the gas-phase protolysis TiF4 + CH3SH → Ti(CH3S)F3 + HF / ωB97X-D3(BJ) / Ti-F distance (reacting bond in the first reactant) 1.74 Å / Ti-F Mayer bond order (reacting bond in the first reactant) 0.98 / Hirshfeld charge on the Ti in the first reactant 0.84 e / H-S distance (reacting bond in the second reactant) 1.34 Å / H-S Mayer bond order (reacting bond in the second reactant) 0.98
F/NH-terminated β-Si$_{3}$N$_{4}$(0001) (6.0 F/nm², 6.0 NH/nm²), etch step (*N)2SiF2 + HF(g) + HF(g) → (*N)SiF3 + *NH + HF(g) (HF breaking the Si-N back bond, with a second HF as the proton's relay; once the site has reacted with 1 HF; the site also has a dative bond to *NH2), supercell cross-section 1.50 nm² / rev-vdW-DF2//r²SCAN+rVV10 (remark: not checked against measurements; other bonds change too) / reaction energy (from the separated reactants to the separated products) -1.45 eV / reaction energy (from the separated reactants to the separated products, at the best site found) -1.49 eV / reaction energy (from the separated reactants to the adsorbed products, before desorption) -1.79 eV / desorption energy of the gaseous product 0.33 eV
Ru$_{2}$Al$_{3}$ (#139), Ca in solid solution, element-rich limits at μ$_{i}$ = μ$_{i}$(pure element) or where a vacancy formation energy reaches zero, other compounds neglected / r2SCAN meta-GGA (remark: this method missed its lab check) / equilibrium activation energy of diffusion by Ru vacancies, from its most stable site (Ru-rich) 6.88 eV / equilibrium activation energy of diffusion by Ru vacancies, from its most stable site (Al-rich) 3.05 eV
aminated monoclinic HfO2(001), with 3.8 bridging NH2 and 3.8 bridging OH per nm², surface Hf atom (bonded to 5 O and N, and to Cl of the adsorbate; 1.3 Å below the adsorbate-free surface's top heavy atom) beside intact adsorbed Cl2, coverage 0.95 per nm² / PBEsol ΔSCF on r²SCAN+rVV10 geometries (remark: its lab check passed, but had no case like this; the surface is metastable, as it has a lower form; at best metastable, as a reacted form is lower; a bond of the surface opens; less sure for a transition metal in a compound) / core-level Hf 4f7/2 binding-energy shift (relative to the substrate's own line) -0.12 eV